crystal, space group, case, method, N(E) within ~0.2 eV of E_F [states/eV per atom]
scandium sulfide (Sc3S2), "R-3c, No. 167", "(0001) face, 11.7 Å thick film", r2SCAN, 0.916